GGA-PBE run on Si2CGe (P63mc), B substituting for C, 1 in 8 finished: lattice constant a = 3.467 Å, c lattice constant = 11.96 Å, mean dopant-site bond length (CN = 4) = 2.057 Å, per-atom volume change ΔV/V_0 = 1.095 %
MACE-MPA-0+D3(BJ) (machine-learned potential) run on Sn₃ZnO₄ (Pmm2) finished: shear modulus (VRH average) = 16.89 GPa, aggregate Young's modulus Y (VRH) = 44.64 GPa
HSE06@PBE run on HfSiC₂ (11-20) (R3m), 6.6 Å slab finished: CBM depth below vacuum = 2.59 eV
GGA-PBEsol run on Ti₂GeSi₃ (001) (P2/c), 8.6 Å slab finished: surface energy per unit area = 2.00 J m-2
GGA-PBEsol run on Sr₃Zr₂RuO₉ (P-3m1) finished: K_0 = 174 GPa
SevenNet-l3i5+D3(BJ) (machine-learned potential) run on Mo₂SSe₃ (P3m1), neutral Se on the S site, 24-atom host supercell, chemical potentials taken from the elemental phases finished: energy of formation = 0.42 eV
PET-OMat-S+D3(BJ) (machine-learned potential) run on InAlTe₂ (P-6m2) finished: shear modulus (VRH average) = 14.81 GPa, aggregate Young's modulus Y (VRH) = 37.45 GPa, elastic constant C11 = 60.08 GPa, elastic constant C12 = 20.93 GPa, elastic constant C13 = 12.35 GPa, elastic constant C33 = 36.57 GPa
DFT-LDA run on PtCu₂ (100) (P2₁/m), 8.9 Å slab finished: electronic DOS in a window of about ±0.2 eV centered on the Fermi energy = 0.476 states/eV per atom
HSE run on Sn₂Pt₂Se₅S₃, sheet (remark: doubtful: it includes the strain energy of another functional's geometry) finished: E_mix (reference: SnPtS₄ and SnPtSe₄ sheets of the same type) = 19.18 meV/atom
GGA-PBEsol run on CdZnTe2 (P3m1), Al substituting for Cd, 1 in 9 (remark: doubtful) finished: substitution energy = 0.71 eV
DFT-LDA run on MoPtS₃Se (Pm) finished: electronic DOS in a window of about ±0.2 eV centered on the Fermi energy = 0.352 states/eV per atom, maximum local spin moment = 0.000 μB
GGA-PBE run on Cr₂AsSb (P-6m2) finished: V/N = 18.4 Å^3/atom
DFT-LDA run on massicot (plumbous oxide), sheet, layer number N = 1 finished: electron band mass = 0.37 m0
GGA-PBEsol run on SnSi₃CGe₃ (010) (Cm), 5.8 Å slab finished: computed energy band gap = 0.00 eV
PET-OMat-S (machine-learned potential) run on C40 tantalum disilicide (P6₂22) finished: enthalpy of formation = -0.47 eV per atom; vs experimental value: formation enthalpy -27.9 kcal/mol (298 K)
HSE06@PBE run on CdZnS2 (R3m), (11-20) surface, 7.9 Å film finished: CBM depth below vacuum = 3.73 eV